Formula; Symmetry; System; Functional; Result
Sc2Ge2Te5; P-3m1, trigonal; neutral interstitial hydrogen atom (H_i), 36-atom host supercell; rev-vdW-DF2; "net spin magnetisation per cell 1 μ_B; highest spin moment of any atom 0.250 μ_B"
Sn4GeSeTe4; Cm, monoclinic; neutral selenium-on-tin antisite defect (SeSn) (site 4 of 4), 30-atom host supercell; DFT-PBE; computed energy separation between the highest filled and lowest empty states 0.000 eV
ordered MoS1.25Se0.75; Pm, monoclinic; -; PBE+D3(BJ); "lattice parameter along the a axis 5.527 Å; unit-cell parameter b 3.195 Å; c lattice constant 12.35 Å; conventional-cell β 90.48 °"
ScInGa2O6; R3, rhombohedral; nitrogen substituting for oxygen (NO) (site 2 of 2), with 16.7% nitrogen; AM05; "net spin magnetisation per cell 1 μ_B; highest spin moment of any atom 0.567 μ_B"
W2GeSi3; Amm2; neutral Si vacancy (next to 3 Ge, 2 Si and 5 W), 36-atom cell, from the pure elements; DFT-PBE; E_form 1.87 eV
ordered Mg0.2Zn0.8S; -; (11-20)-oriented slab, thickness ≈ 8 Å, indices referred to the ordered cell, Te substituted for the outermost S; PBE+D3(BJ); E_vac − E_VBM 5.61 eV
MnNiAlSi(110) surface; F-43m, cubic; 8.0 Å thick layer; DFT-PBEsol; magnetic moment per atom 0.36 Bohr magnetons per atom
TiCoNiSi3; R3m, rhombohedral; scandium substituting for titanium (ScTi), (0001) biaxial strain ε∥ = -1% (ordered-cell indexing), 1 of 4 sublattice sites; LAK; N(E) within ~0.4 eV of EF 0.405 states/eV per atom